First-principles data

According to DFT-LDA, the (010) surface of Ge3SSeTe (Cm) (5.9 Å film) (remark: doubtful: it includes the strain energy of another functional's geometry) has a surface energy γ of 0.52 J/m^2.

According to r2SCAN+SOC, cubic CrIr3(111) surface (#221) (t_film = 6.5 Å) (remark: doubtful: it includes the strain energy of another functional's geometry) has a surface energy γ of 2.56 J/m^2.

According to r²SCAN, monoclinic Mg3Rh2Zn4(001) surface (#12) (t_film = 7.7 Å) has a surface energy γ of 1.00 J/m^2.

At the GGA-PBEsol level, the (100) surface of CaIrNiP2 (I-4m2) (5.9 Å film) shows a surface energy γ of 1.20 J/m^2.

At the MACE-MPA-0 (machine-learned potential) level, trigonal ordered In0.5Ga0.5As0.5Sb0.5(11-20) surface (#156) (t_film = 6.5 Å) shows a surface energy γ of 0.40 J/m^2.

According to SevenNet-l3i5 (machine-learned potential), tetragonal Pt2Ni(001) surface (#141) (t_film = 22.8 Å) has a surface energy γ of 2.17 J/m^2.

At the DFT-LDA level, orthorhombic ZnO(001) surface (#62) (t_film = 13.0 Å) (remark: doubtful: it includes the strain energy of another functional's geometry) shows a surface energy γ of 0.79 J/m^2.

At the HSE level, the (11-20) surface of YHf2N3 (P-3m1) (8.1 Å film) (remark: doubtful: it includes the strain energy of another functional's geometry) shows a surface energy γ of 2.61 J/m^2.